First-principles data

We ran r²SCAN+rVV10 on the reaction Ta-N + HBr → Ta-Br + H-N of one molecule with one Ta-N bond in non-crystalline Ta₃N₅ (post-reaction structure for one scissile bond (1.9 Å, chosen for a low TS), attacked Ta center bound to 6 N, leaving-group N to 2 Ta at 145° to the scissile bond) (remark: a learned potential made the glass; other bonds change too; the molecule splits at another bond first; the attacked bond doesn't fully break) and found that its Bader charge on the attacked Ta atom is 2.61 e, its Bader charge on the leaving N atom is -1.44 e, its Bader charge on the Br atom of the molecule is -0.49 e and its net atomic charge of the transferred H from Bader analysis is 0.44 e.